Calculated properties

With mBEEF, we obtain for NbTaInC (P-3m1) a DOS within ~0.2 eV of EF of 0.400 states/eV per atom.

With r2SCAN+D3(BJ), we obtain for trifluoroarsine (AsF3) (P6_3) (pressure: 4 GPa) a V/N of 13.2 Å3/atom.

Calculations on orthorhombic zinc silicon nitride (applied [100]–[010] shear of +3.6%) with MACE-MPA-0 (machine-learned potential) yield a strain energy per atom of 5.260 meV per atom and a shear stress of 4.405 GPa.

Calculations on TaTi2Si2C5 (P3m1) with PBEsol yield a V/N of 12.1 Å3/atom.

Calculations on RuAgP (F-43m) with HSE06 yield a computed band gap Eg of 0.00 eV.

Calculations on IrAl3 (P6_3/mmc) with rSCAN yield a DOS within ~0.2 eV of EF of 0.209 states/eV per atom.

Calculations on a two-dimensional structure of Ti2MoS6 with PBEsol yield a formation energy of -1.05 eV/atom.

With PET-MAD-S 1.6 (machine-learned potential), we obtain for ordered Hf0.75Ti0.25Se1.75Te0.25 (P3m1) (remark: doubtful: it includes the strain energy of another functional's geometry) a formation energy of -1.42 eV/atom.